Computed values

1. In-Ga-Zn oxide (amorphous, 5:1:6 metal atomic ratio), Zn atom (neighbours O at 1.85, 1.96, 1.98 and 2.33 Å; nearest metal In at 2.70 Å; 2.7 Å from the defect) at an O vacancy (charge +2; the missing O was bonded to 3 In and 1 Zn; nearest metals In at 2.4 Å, In at 2.5 Å, Zn at 2.7 Å, In at 2.9 Å and Zn at 3.1 Å): LAK ΔSCF on r²SCAN geometries (remark: not checked against measurements; a learned potential made the glass; without the cell's charged background, about 0.2 eV higher per unit of positive charge) Zn 2p core-level shift (CLS) from the mean Zn binding energy in the pristine film 0.61 eV
2. interstitial oxygen in amorphous indium gallium zinc oxide (In:Ga:Zn = 1:2:1), at a site where it rests at charge 0 as a peroxide ion, with O bonded to Zn at 2.00 Å, Zn at 2.03 Å, Zn at 2.14 Å, and O bonded to Ga at 2.03 Å, Fermi level at the conduction band minimum, against ½O2: DD-PBE0 (remark: a learned potential made the glass; not checked against measurements, and a related check on crystals missed; a single hole may be bound too weakly; one site in one model) formation energy at charge -1 0.06 eV
3. loss of a C atom from CH3C* to the Mo(111) surface, leaving CH3* + C*: harmonic transition-state theory on rev-vdW-DF2 (remark: this method missed its lab check on barriers) log₁₀ of the forward rate constant k_f (s⁻¹) at 200 °C 2.7, log₁₀ of the forward rate constant k_f (s⁻¹) at 300 °C 4.6, log₁₀ of the forward rate constant k_f (s⁻¹) at 400 °C 5.9, log10 of the backward rate constant in site⁻¹ s⁻¹ at 300 °C and unit coverages 4.3
4. bare W(110), reaction thiophene → C4H4S* (with its ring open), 1.13 nm² cell: r²SCAN+rVV10 (remark: not checked against measurements) reaction energy from the separated reactants to the adsorbed products -4.71 eV
5. Ru(0001), with a full layer of H in fcc hollows, band of the in-plane vibration of H bonded to three Ru (the lower in wavenumber of 2 such; 26 modes per cell), 1.0 nm² cell: rev-vdW-DF2 (remark: not checked against measurements) surface-normal component of the infrared intensity per cell 0.2 km/mol
6. interstitial H in amorphous In-Zn oxide (In:Zn = 1:1), 162-atom sample no. 2: HSE06 (remark: a learned potential made the glass; the activation energy is too high, to judge by measurements) effective long-range hopping barrier with the deepest site as energy zero, charge +1 1.22 eV
7. disordered RuO2 layer on Ru(0001), with 3.8 OH per nm² (a model of ruthenium's native oxide), reaction O-H* + Ru(tmm)(CO)3 → O-Ru(CO)3(tmm·H)* (Ru(tmm)(CO)3 = tricarbonyl(trimethylenemethane)ruthenium) at a full inhibitor layer of bis(dimethylamino)dimethylsilane (bound by SiMe2(NMe2)2 + H* → SiC4H12N* + C2H7N; 1.9 per nm²), less one molecule per cell,, 1.57 nm² cell: optB88-vdW//r²SCAN+rVV10 (remark: not checked against measurements; from a constrained structure, not a true saddle; its electronic state is in doubt; one patch of a glass that a learned potential made; the true top may be higher) E_TS relative to the separated reactants -0.12 eV, transition-state energy relative to the adsorbed state 0.88 eV, transition-state destabilization by the inhibitor (positive if raised), inhibited minus uninhibited surface at their respective best sites 0.07 eV
8. BH2OC(CH3)(CHC(CH3)(O)) adsorbate on Co(0001): rev-vdW-DF2 (remark: this method missed its lab check) surface binding energy of the adsorbate, E_b (negative if bound) -1.65 eV, energy of formation from BH3(g), H2O(g), CH4(g) and H2(g) 1.91 eV
9. InGaZnO4 in a low-density amorphous state at 4.75 g/cm³, In atom (bonded to 6 O; to 5 O without the defect; 3.03 Å from the defect) at interstitial H (charge +1; as a hydroxyl; nearest metals Ga at 2.5 Å, In at 2.8 Å, In at 2.9 Å, In at 3.0 Å and In at 3.0 Å): LAK on r²SCAN geometries (remark: such values missed their lab check, which had only other elements; a learned potential made the glass; includes a lasting rearrangement of the glass) indium-115 quadrupolar coupling C_Q 276 MHz
10. gaseous Pd(C12H28NP2Te2)2 (C12H28NP2Te2 has SMILES CC(C)P(=[Te])(N=P([Te-])(C(C)C)C(C)C)C(C)C), from the crystal with space group P-1, 1 formula unit per primitive cell: r²SCAN on an unrelaxed geometry taken from a crystal energy of the S = 1 state relative to the S = 0 state 163 kJ/mol
11. parallel-plate capacitor of wurtzite-type Al0.86Sc0.14N(0001) with both Mo(111) plates grounded, 8 cation planes thick, ordered alloy with zigzag chains of the rarer cation, bcc Mo strained to fit the film, abrupt single-domain model: PBEsol on r²SCAN+rVV10 geometries (remark: the same calculation in r2SCAN+rVV10 missed its lab check; the electrode is strained by up to 5.8%; includes any change in the interface's bonding) change in electron Schottky barrier height on polarization reversal (P away from minus toward the electrode) 0.24 eV
12. CuAl2 (copper dialuminide) (I4/mcm), He_i, under 1 bar of He, if no compound forms: RPBE on rescaled r²SCAN geometries (remark: not checked against measurements) base-10 logarithm of the solid solubility of helium at 100 °C in atoms per matrix atom -36.5, base-10 logarithm of the solid solubility of helium at 400 °C in atoms per matrix atom -23.1, base-10 logarithm of the solid solubility of helium at 800 °C in atoms per matrix atom -16.8
13. In-Ga-Zn oxide (amorphous, 2:1:1 metal atomic ratio), O atom (of a hydroxyl; neighbours Ga at 1.95 Å (which has 5 O), Ga at 1.99 Å (6 O), Zn at 2.38 Å (5 O); H at 0.973 Å; 0.97 Å from the defect) at an O vacancy holding two H (charge +2; as one H on metal and a hydroxyl; the missing O was bonded to 4 In; nearest metals In at 2.0 Å, In at 2.3 Å, In at 2.4 Å, In at 2.7 Å and In at 3.6 Å): r2SCAN (remark: such values missed their lab check; a learned potential made the glass) ¹⁷O quadrupole coupling constant (C_Q) -6.04 MHz, EFG asymmetry parameter η 0.54
14. N_O defect in a-In-Ga-Zn-O with a cation ratio of In:Ga:Zn = 4:2:3, mean over sites: HISS (remark: a learned potential made the glass; not checked against measurements, and a related check on crystals missed; a single hole may be bound too weakly) donor level (+1/0) below E_c 1.31 eV, acceptor level (0/-1) below E_c 0.94 eV, donor level (+1/0) above E_v 1.82 eV, acceptor level (0/-1) above E_v 2.19 eV
15. PH3* → PH2* + H* step on ruthenium/silicon-terminated CsCl-type RuSi(110): harmonic transition-state theory on rev-vdW-DF2 (remark: this method missed its lab check on barriers; the saddle is mainly another motion than the bond's breaking) log₁₀ of the forward rate constant k_f (s⁻¹) at 200 °C 9.1, log₁₀ of the forward rate constant k_f (s⁻¹) at 300 °C 9.6, log₁₀ of the forward rate constant k_f (s⁻¹) at 400 °C 9.9, log10 of the backward rate constant in site⁻¹ s⁻¹ at 300 °C and unit coverages 8.3, log10 γ at 300 °C, γ = reaction probability per gas-surface collision 0.0
16. W2C (ditungsten carbide) (P-31m), vacancy-assisted Ag migration, on W's site, paired with a vacancy of W: optB86b-vdW on r²SCAN geometries (remark: not checked against measurements; activation energies built on it missed their lab check) migration barrier E_m (∥ [001]) 3.16 eV, upper limit on the migration energy for diffusion in all three dimensions 3.36 eV, highest saddle-point energy for solute jumps, relative to the most stable solute–vacancy pair 2.48 eV